First-principles data

According to r2SCAN+rVV10//rev-vdW-DF2, the reaction Ru(chd)(CO)3* → Ru(CO)3* + chd* on Ru(0001) precovered with 5.0 O per nm² (1.59 nm² cell, chd: 1,3-cyclohexadiene) (remark: the same calculation in rev-vdW-DF2 missed its lab check on clean surfaces' barriers; the path may rise further; any barrier to entering the layer is left out; only an estimate, as no saddle converged) has a transition-state energy referenced to the vapour-phase reactant of -0.37 eV.

According to r2SCAN+rVV10//rev-vdW-DF2, SiH3I adsorbed on Ni/Si-terminated NiSi(111) (remark: the same calculation in rev-vdW-DF2 missed its lab check on binding energies) has a Gibbs adsorption energy within the harmonic approximation at 200 °C and 10 Pa of 0.56 eV, a Gibbs adsorption energy within the harmonic approximation at 300 °C and 10 Pa of 0.79 eV and a Gibbs adsorption energy within the harmonic approximation at 400 °C and 10 Pa of 1.01 eV.

At the LAK on r2SCAN geometries level, an O atom (neighbours Ga at 1.89 Å (which has 3 O), Ga at 1.92 Å (4 O), In at 2.24 Å (6 O); 2.03 Å from the defect) at an O vacancy holding one H (charge 0; as H on metal; the missing O was bonded to 3 Ga; nearest metals Ga at 1.6 Å, Ga at 1.9 Å, Ga at 2.3 Å, Ga at 3.4 Å and Ga at 3.6 Å) in amorphous oxide of In and Ga in the atomic ratio 1:5 (remark: not checked against measurements; a learned potential made the glass; this form is never the stable one in HSE06) shows a ¹⁷O isotropic hfcc of -61.4 MHz, a ¹⁷O hyperfine principal value (smallest in magnitude) of -48.4 MHz, a principal ¹⁷O HFCC (middle in magnitude) of -48.5 MHz and a principal ¹⁷O HFCC (largest in magnitude) of -87.2 MHz.

According to ωB97M-V//r2SCAN+rVV10, the reaction SiHCl3(g) + H* → SiHCl2* + HCl(g) (exchange with a surface group; the two bonds swap partners) at a surface Si atom on H-covered Si(001)-2×1 (2.36 nm² cell) (remark: not checked against measurements) has an Ea (relative to the adsorbed state) of 2.13 eV, a saddle-point energy relative to the separated reactants of 1.75 eV, a reverse reaction barrier relative to the adsorbed product state of 1.39 eV and an energetic span δE, max(Ej − Ei) with state j after state i, desorption included of 2.13 eV.

At the PBE0-D3(BJ)//ωB97X-D3(BJ) level, the gas-phase ion-pair formation e⁻ + MoO(Me-amd) → Mo(Me-amd)⁺ + O⁻ + e⁻ (Me-amd: N,N'-dimethylacetamidinato) (remark: not checked against measurements) shows a thermochemical reaction threshold ΔE(0 K) of 10.78 eV.

At the r2SCAN molecular dynamics level, the recoil ejection of SiF3 from the surface of Si0.5Ge0.5(100)-(2×1), with one H on each dimer atom, then modified (H replaced by F: 4.9 per nm²) (kick along the outward normal to the group SiF3 as a whole, which has 1 Si-Ge bond to the surface and whose Si lies 0.89 Å below the highest atom, 1.22 nm² cell at 0 K, one trajectory after a recoil of 4.057 eV) shows a change in SiF₃ height from 0 to 17.8 fs of 0.52 Å, a change in SiF₃ height from 0 to 37.3 fs of 1.02 Å, a change in SiF₃ height from 0 to 59.8 fs of 1.50 Å, a change in SiF₃ height from 0 to 91.3 fs of 2.01 Å and a change in SiF₃ height from 0 to 133.3 fs of 2.50 Å.

According to r2SCAN on r2SCAN+rVV10 geometries, a C atom (bonded to O, and to Al of the surface) of intact adsorbed CO on pristine AlN (101̄0) facet (coverage 1.08 per nm²) has a ground-state q_Bader(C) of 0.94 e.

According to DD-PBE0 on HSE06 geometries, an iron interstitial (Feᵢ) in m-hafnia (charge 0, spin 1, about C1 symmetry, nucleus: O with 1 Fe at 2.02 Å and 3 Hf at 2.11 to 2.17 Å, 2.02 Å from the atom with the most spin) has an isotropic hyperfine interaction with the oxygen-17 nucleus of -10.8 MHz, an anisotropic part b of the ¹⁷O hyperfine interaction (A∥ = a_iso + 2b) of -3.25 MHz, a ¹⁷O CQ of -1.66 MHz and a Voronoi spin population of the atom of 0.024 electrons.